r2SCAN gives W2Nb2CN3 (Amm2, #38) an electron-phonon coupling constant λ of 0.280 and an electrons' mean free path at 300 K of 11.30 nm.
r2SCAN predicts that intermetallic Ru2PtCuAl2 (C2, #5) has an electron-phonon coupling constant λ of 0.393 and an electrons' mean free path at 300 K of 5.547 nm.
r2SCAN predicts that NbMo2Si6 (C222) has an electron-phonon coupling constant λ of 0.278 and an electrons' mean free path at 300 K of 7.223 nm.
r2SCAN gives intermetallic CaZn2In (Fm-3m, #225) an electron-phonon coupling constant λ of 0.392 and an electrons' mean free path at 300 K of 12.83 nm.
r2SCAN predicts that delafossite PdCoO2 ([11-20], [1-100] shear strain component = +3.6%) has an electron-phonon coupling constant λ of 0.061 and an electrons' mean free path at 300 K of 48.71 nm.
PBEsol gives intermetallic Pd2Au (Immm, #71) an electron-phonon coupling constant λ of 0.242 and an electrons' mean free path at 300 K of 14.68 nm.
r2SCAN gives ordered NbW0.5Mo1.5 (Cmm2, #35) an electron-phonon coupling constant λ of 0.318 and an electrons' mean free path at 300 K of 12.47 nm.
r2SCAN predicts that intermetallic TiVW2 (Cmmm, #65) has an electron-phonon coupling constant λ of 0.700 and an electrons' mean free path at 300 K of 4.126 nm.